Computed values

formula & space group & case & functional & remark & computed HOMO-LUMO energy gap ΔE$_{HL}$ [eV] \\
\hline
SrAu$_4$Sn & F$\bar{4}$3m, cubic & lithium incorporated on the gold sublattice (LiAu), 1 in 16 & HSE06 & - & 0.000 \\
LiFeW2O8 & C2/c, No. 15 & Ni(Fe) center, substituted fraction x = 1/4 & r²SCAN & not the ground state; doubtful: two programs disagree under PBEsol & 0.574 \\